First-principles data

| Compound | Symmetry | System | Theory | Result |
|---|---|---|---|---|
| Cs<sub>2</sub>HfS<sub>3</sub> | Cmcm | - | HSE06 | computed E<sub>g</sub> 3.00 eV |
| tin sesquioxide | R-3 | - | vdW-DF3-opt2 | formation energy from the elements -1.62 eV/atom |
| ilmenite-type CuVO<sub>3</sub> | R-3 | temperature: 900, bands: hse06, doping: 19 | Boltzmann transport at a constant relaxation time (r2SCAN's bands fitted to HSE06's, with spin-orbit coupling) | p-type Seebeck coefficient S (10¹⁹ cm⁻³, 900 K, CRTA) 693 uV/K; transport effective mass at a hole density of 10¹⁹ cm⁻³ and 900 K 7.78 m₀; N<sub>v</sub>*K* (p-type, 10¹⁹ cm⁻³, 900 K) 1.0; maximum p-type power factor at 900 K (τ = 10 fs) 32.3 μW/(cm K²); (S²σ)_max for hole doping along the highest-PF axis (CRTA, τ = 10 fs, T = 900 K) 34.4 μW/(cm K²); p-type power factor anisotropy at 900 K (best-axis peak over worst-axis value at the same doping) 1.2 |
| chalcopyrite BeGeN<sub>2</sub> | - | (110) facet | r2SCAN | surface energy per unit area 2.32 J m⁻² |